1. InGaZnO4 (amorphous), Ga atom (neighbours O at 1.85, 1.85 and 1.87 Å; H at 1.61 Å; nearest metal Zn at 2.93 Å; 1.61 Å from the defect) at an O vacancy holding one H (charge -1; as H on metal; the missing O was bonded to 1 Ga and 2 Zn; nearest metals Ga at 1.7 Å, Zn at 1.9 Å, Zn at 2.1 Å, Ga at 3.2 Å and Ga at 3.6 Å): LAK on r2SCAN geometries (remark: such values missed their lab check; a learned potential made the glass; it may ionize in a larger cell; metals trap two of the electrons, and in HSE06 such forms are almost never as stable as charge +1) gallium-71 quadrupolar coupling C_Q -8.5 MHz, η_Q 0.57